Calculations on Sr2Ca3Ag2 (C2/m) with r²SCAN yield a L* (CIELAB colour) of 89, a CIELAB a* of -3, a CIELAB yellow-blue coordinate b* of 8 and a colour coordinate C* (CIELAB) of 9.
Calculations on VRh2Zn (P4/mmm) with r²SCAN yield a L* (CIELAB colour) of 82, a CIELAB a* of -1, a CIELAB yellow-blue coordinate b* of 2 and a colour coordinate C* (CIELAB) of 2.
Calculations on PdNTe (P21/c) with r2SCAN+rVV10 yield a L* (CIELAB colour) of 73, a CIELAB a* of 2, a CIELAB yellow-blue coordinate b* of 15 and a colour coordinate C* (CIELAB) of 15.
Calculations on Cu8GaGe2 (Immm, #71) with r²SCAN yield a L* (CIELAB colour) of 78, a CIELAB a* of 9, a CIELAB yellow-blue coordinate b* of 8 and a colour coordinate C* (CIELAB) of 12.
Calculations on PrAgPb (P63mc, #186) with r²SCAN yield a L* (CIELAB colour) of 78, a CIELAB a* of 1, a CIELAB yellow-blue coordinate b* of 5 and a colour coordinate C* (CIELAB) of 5.
Calculations on CaMgGa3 (I-4m2, #119) with r²SCAN yield a L* (CIELAB colour) of 81, a CIELAB a* of -1, a CIELAB yellow-blue coordinate b* of 0.00 and a colour coordinate C* (CIELAB) of 1.
Calculations on CaNi2In5 (Immm, #71) with r²SCAN yield a L* (CIELAB colour) of 79, a CIELAB a* of 4, a CIELAB yellow-blue coordinate b* of -3 and a colour coordinate C* (CIELAB) of 5.
Calculations on Pd8SnP2 (C2/m, #12) with r²SCAN yield a L* (CIELAB colour) of 78, a CIELAB a* of -2, a CIELAB yellow-blue coordinate b* of 6 and a colour coordinate C* (CIELAB) of 6.
With r²SCAN, we obtain for Ta2Mn3Si (P63/mmc, #194) a L* (CIELAB colour) of 80, a CIELAB a* of 1, a CIELAB yellow-blue coordinate b* of 3 and a colour coordinate C* (CIELAB) of 3.
With r²SCAN, we obtain for OsGe2 (C2/m) a L* (CIELAB colour) of 74, a CIELAB a* of -1, a CIELAB yellow-blue coordinate b* of -2 and a colour coordinate C* (CIELAB) of 2.
With r²SCAN, we obtain for Li2BaZn2Si2 (R-3m, #166) a L* (CIELAB colour) of 65, a CIELAB a* of 3, a CIELAB yellow-blue coordinate b* of -6 and a colour coordinate C* (CIELAB) of 7.
Calculations on La2Pd4GaAl3 (P-4m2, #115) with r²SCAN yield a L* (CIELAB colour) of 82, a CIELAB a* of -1, a CIELAB yellow-blue coordinate b* of 11 and a colour coordinate C* (CIELAB) of 11.